r2SCAN predicts that a Mg₂ZrRh(100) slab in I4/mmm (8.6 Å film) has a ⟨dNN⟩ of 2.748 Å, a slab thickness between the outermost nuclei of 7.097 Å and a minimum interatomic distance of 2.583 Å.